{"formula": "BeSiAsP", "sg": "Cc", "case": "(001) facet, terminated by a half-occupied layer of BeSi, with AsP beneath, from the bulk band edges", "xc": "HSE06", "electron affinity [eV]": 3.48}
{"formula": "potassium sodium thallium oxide (K2NaTlO3)", "sg": "P21/c", "case": "(010) facet, K-terminated, with K and NaTlO beneath, from the bulk band edges", "xc": "r2SCAN", "electron affinity [eV]": 2.39}
{"formula": "chalcopyrite AgGaSe2", "sg": "I-42d", "case": "(101) surface, ending in Se over Ga, from the bulk band edges", "xc": "r²SCAN+rVV10", "electron affinity [eV]": 4.87}
{"formula": "cadmium selenide (CdSe)", "sg": "P63mc", "case": "(10-10) facet, terminated by a half-occupied layer of Cd2Se2, with CdSe beneath, from the bulk band edges", "xc": "HSE06", "electron affinity [eV]": 4.84, "measured": "CdSe (wurtzite, P63mc): electron affinity = 4.95 eV (300 K)"}
{"formula": "CuCo(PO4)2", "sg": "P21/m", "case": "(10-1) facet, terminated by 3 O, with Co beneath, from the bulk band edges", "xc": "HSE06", "electron affinity [eV]": 7.92}
{"formula": "ordered LiTa0.125Nb0.875O3", "sg": "R3", "case": "(10-10) facet, terminated by 4 O, with Li4Nb4O4 beneath, from the bulk band edges", "xc": "r2SCAN", "electron affinity [eV]": 4.31}
{"formula": "SrZnSbF", "sg": "P4/nmm", "case": "(102) facet, ZnF-terminated, with Sb beneath, from the bulk band edges", "xc": "HSE06", "electron affinity [eV]": 3.18}
{"formula": "barium tin oxide (Ba4Sn3O10)", "sg": "Cmce", "case": "(100) facet, terminated by a half-occupied layer of O, with 2 O and Ba4Sn3O4 beneath, from the bulk band edges", "xc": "HSE06", "electron affinity [eV]": 2.38}
{"formula": "barium cobalt oxide (Ba2CoO4)", "sg": "Pnma", "case": "(100) facet, terminated by O (out of BaO), with Ba (out of BaO) and Ba beneath, from the bulk band edges", "xc": "r²SCAN+U", "electron affinity [eV]": 2.04}
{"formula": "Bi2SiO5", "sg": "Cmc21", "case": "(310) surface, ending in O over O, from the bulk band edges", "xc": "HSE06", "electron affinity [eV]": 3.27}
{"formula": "intermetallic Ti2Pd2InBi", "sg": "I-42d", "case": "(101) facet, Pd-terminated, with TiBi, Pd and TiIn beneath, from the bulk band edges", "xc": "r2SCAN", "electron affinity [eV]": 3.78}
{"formula": "silver copper gallium oxide (AgCuGa2O4)", "sg": "P-6m2", "case": "(10-10) facet, CuO2-terminated, with 2 Ga beneath, from the bulk band edges", "xc": "HSE06", "electron affinity [eV]": 4.20}